With hybrid DFT (HSE06), we obtain for Sc4SbTe4 (space group C2/m) (-3% uniaxial strain along [001], other dimensions held) an electronic density of states near the Fermi level (within about 0.2 eV) of 0.262 states/eV per atom, an energy difference ΔE with respect to the unstrained lattice of 6.442 meV per atom and an applied uniaxial stress (σ > 0 for tension) of -2.596 GPa.

Calculations on La3In2Ga (space group P-3m1) (+1.5% uniaxial strain along [11-20], other dimensions held) with mBEEF yield an electronic density of states near the Fermi level (within about 0.2 eV) of 0.582 states/eV per atom.

Calculations on Cu3AsTe4 (space group I-42m) (uniaxial strain ∥ [100]: +2%) with SOGGA yield an electronic density of states near the Fermi level (within about 0.2 eV) of 0.385 states/eV per atom.

Calculations on Si2CGe (space group P6_3mc) ((0001) plane strained biaxially by -1.5%) with GFN1-xTB (tight binding) yield an electronic density of states near the Fermi level (within about 0.2 eV) of 0.078 states/eV per atom, an energy difference ΔE with respect to the unstrained lattice of 5.552 meV per atom and an average in-plane stress (tensile positive) of -3.513 GPa.

Calculations on Ca2PdNiZn (space group Imm2) ((001) plane strained biaxially by +1.5%) with DFT (PBEsol) yield an electronic density of states near the Fermi level (within about 0.2 eV) of 0.478 states/eV per atom, an energy difference ΔE with respect to the unstrained lattice of 2.635 meV per atom and an average in-plane stress (tensile positive) of 1.500 GPa.

Calculations on YNiB2 (space group Amm2) (+2.25% strain along the [100] axis, no transverse cell relaxation) with DFT (PBEsol) yield an electronic density of states near the Fermi level (within about 0.2 eV) of 0.659 states/eV per atom, a ⟨v_F⟩ of 2.568 10⁵ m/s, an energy difference ΔE with respect to the unstrained lattice of 3.863 meV per atom and an applied uniaxial stress (σ > 0 for tension) of 4.067 GPa.

With DFT (LDA), we obtain for Sc4C2SbP (space group P-6m2) an electronic density of states near the Fermi level (within about 0.2 eV) of 0.296 states/eV per atom.

With MVS, we obtain for HfZr2C (space group Cmmm) an electronic density of states near the Fermi level (within about 0.2 eV) of 0.496 states/eV per atom and a ⟨v_F⟩ of 4.363 10⁵ m/s.

With r²SCAN+D3(BJ), we obtain for Sn2TaSe4Te2 (space group P3m1) an electronic density of states near the Fermi level (within about 0.2 eV) of 0.364 states/eV per atom.

Calculations on MoPt2 (space group Immm) ((100) plane strained biaxially by +0.8%) with r²SCAN+SOC yield an electronic density of states near the Fermi level (within about 0.2 eV) of 0.610 states/eV per atom, a ⟨v_F⟩ of 5.040 10⁵ m/s, an energy difference ΔE with respect to the unstrained lattice of 3.368 meV per atom and an average in-plane stress (tensile positive) of 4.408 GPa.

Calculations on Hf2NbN2 (space group R-3m) with OFR2 yield an electronic density of states near the Fermi level (within about 0.2 eV) of 0.400 states/eV per atom.

Calculations on Ti4AuGaC2 (space group P-6m2) with DFT (r2SCAN) (remark: doubtful: the average over energy may be far from the value at the Fermi level itself, and can even change the other way) yield an electronic density of states near the Fermi level (within about 0.2 eV) of 0.609 states/eV per atom.

Calculations on MnMoN2 (space group P6_3/mmc) with optPBE-vdW (remark: not the ground state) yield an electronic density of states near the Fermi level (within about 0.2 eV) of 0.255 states/eV per atom, a spin polarisation of the electronic states near the Fermi level of 23.80 % and a maximum spin magnetic moment on a single atom of 4.141 Bohr magnetons.

With hybrid DFT (HSE06), we obtain for IrGa (space group P6_3/mmc) an electronic density of states near the Fermi level (within about 0.2 eV) of 0.134 states/eV per atom.

With DFT (r2SCAN), we obtain for La3Zn2Ge (space group P4/mmm) an electronic density of states near the Fermi level (within about 0.2 eV) of 0.979 states/eV per atom, a direction-averaged Drude plasma frequency of 3.629 eV, a Drude plasma frequency for light polarized in the basal plane of 3.998 eV, a c-axis Drude plasma frequency of 2.747 eV, a (ρλ)_avg over directions of 14.67 10⁻¹⁶ Ω m² and a ρλ perpendicular to the c-axis of 11.96 10⁻¹⁶ Ω m².

Calculations on SrAuSn (space group P4/nmm) with BEEF-vdW yield an electronic density of states near the Fermi level (within about 0.2 eV) of 0.649 states/eV per atom.

Calculations on Ga5N4As (space group Imm2) with DFT (LDA) yield an electronic density of states near the Fermi level (within about 0.2 eV) of 0.060 states/eV per atom.

With WC, we obtain for SrMg2Y (space group Fm-3m) an electronic density of states near the Fermi level (within about 0.2 eV) of 1.063 states/eV per atom and a ⟨v_F⟩ of 3.111 10⁵ m/s.

With hybrid DFT (HSE06), we obtain for PtCu3 (space group Pm-3m) (+1% uniaxial strain along [110]) an electronic density of states near the Fermi level (within about 0.2 eV) of 0.283 states/eV per atom, a ⟨v_F⟩ of 8.391 10⁵ m/s, an energy difference ΔE with respect to the unstrained lattice of 0.632 meV per atom and an applied uniaxial stress (σ > 0 for tension) of 1.380 GPa.

With MS2, we obtain for LaZnGe (space group P6/mmm) an electronic density of states near the Fermi level (within about 0.2 eV) of 0.653 states/eV per atom.

Calculations on TiHfSb (space group I4mm) with hybrid DFT (HSE06) yield an electronic density of states near the Fermi level (within about 0.2 eV) of 0.729 states/eV per atom and a ⟨v_F⟩ of 2.645 10⁵ m/s.

With SCAN, we obtain for MnTaGaC (space group P-3m1) an electronic density of states near the Fermi level (within about 0.2 eV) of 0.340 states/eV per atom, a spin polarisation of the electronic states near the Fermi level of -38.07 % and a maximum spin magnetic moment on a single atom of 2.598 Bohr magnetons.

With HSE03, we obtain for HfZr3CN3 (space group Pmm2) (remark: doubtful: the k-mesh, or the interpolation on it, may be too coarse) an electronic density of states near the Fermi level (within about 0.2 eV) of 0.268 states/eV per atom.

With r²SCAN-L, we obtain for Lu2Ni2Al (space group Immm) an electronic density of states near the Fermi level (within about 0.2 eV) of 0.622 states/eV per atom.